| formula | space group | case | theory | remark | result |
|---|---|---|---|---|---|
| CuPt-ordered AsGa₂Sb | R3m | - | PET-OMat-S (machine-learned potential) | without LO-TO splitting | top zone-centre optical mode 239 cm-1 |
| Co6Pd | C2/m | -1% biaxial strain in the (100) plane | PET-OMat-S (machine-learned potential) | - | E_strain 1.717 meV atom⁻¹; half-trace of the in-plane stress tensor (compression negative) -2.484 GPa |
| MoAl₂ intermetallic | Fm3̄m | - | PET-OMat-S (machine-learned potential) | without LO-TO splitting | top zone-centre optical mode 264 cm-1 |
| Ca₂BiTaO₆ (calcium bismuth tantalum oxide) | P4/mmm | - | LDA | - | average volume per atom 14.4 Å3/atom |
| BaCdPb₂ intermetallic | Amm2 | - | PBEsol | - | formation energy from the elements -0.20 eV/atom |
| Ni2ZnTi | Fm-3m | - | LDA | - | bulk modulus K 197 GPa |
| Ag₅CuSn₂ intermetallic | Pm | - | PBEsol | - | D(E) averaged from about 0.4 eV below to about 0.4 eV above E_F 0.263 states/eV per atom |
| VNb₃N₄ (vanadium niobium nitride) | R3̄m | at 16 GPa | r2SCAN | - | average volume per atom 9.8 Å3/atom |
| WMo₃Se₈ (tungsten molybdenum selenide) | P6̄m2 | - | PBE+D3(BJ) | - | minimum optical phonon frequency ω_min at the Γ point (imaginary modes negative) 19.58 cm-1; orientationally averaged electronic relative permittivity ε_r,∞ 14.02; mean long-wavelength refractive index 3.744 |
| GeS₈SiZr₂ | Pmmm | - | MACE-MPA-0 (machine-learned potential) | - | minimum optical phonon frequency ω_min at the Γ point (imaginary modes negative) -171.1 cm-1 |
| ScBiAl₂O₆ (scandium bismuth aluminum oxide) | P4/mmm | - | PBEsol | without LO-TO splitting | top zone-centre optical mode 808 cm-1 |
| GeSi₃W₂ | Amm2 | ε_biax = +1.6% in the (001) plane, all other strains zero | PW91 | - | D(E) averaged from about 0.2 eV below to about 0.2 eV above E_F 0.123 states/eV per atom |